## LuY15O24 (space group C2)
r²SCAN results
b-axis hole effective mass: 3.1 mₑ
effective hole mass along a direction tilted 15° from the c axis: 8.0 mₑ
hole effective mass at 15° from the normal to the bc plane: 9.9 mₑ